First-principles data

According to r2SCAN, V₂IrRh [Cmmm] (superlattice with 1/1 periodicity) has a mean distance from Rh to its 13 nearest neighbours of 2.724 Å.